compound; space group; case; functional; N↑ − N↓ summed over all Hf atoms [electrons]; N↑ − N↓ summed over all O atoms [electrons]; N↑ − N↓ summed over all Si atoms [electrons]
monoclinic HfO2; P21/c; Si on Hf's site next to interstitial O, charge +1, spin 1/2, about C1 symmetry; PBEsol on HSE06 geometries; 0.00; 1.00; -0.01